DFT results

We ran transition-state theory on optB88-vdW//r²SCAN+rVV10 (no better than guessing on published processes) on the initial uptake of trimethylgallium with no inhibitor on pair of bare Mo(110) and, as its reference, amorphous Al₂O₃ with 7.2 OH/nm² (precursor pressure of 10 Pa) (remark: r2SCAN+rVV10 missed its lab check on sticking probabilities; first steps on ideal surfaces, not a film's selectivity; one patch of a glass that a learned potential made; the slab has a lower form; this approach missed its lab check on selectivity; uptake on Mo(110) may be too high) and found that its log10 of the uptake rate on Mo(110) over that on Al2O3 (150 °C) is 0.0, its log10 of the uptake rate on Mo(110) over that on Al2O3 (250 °C) is 0.0 and its log10 of the uptake rate on Mo(110) over that on Al2O3 (350 °C) is 0.0.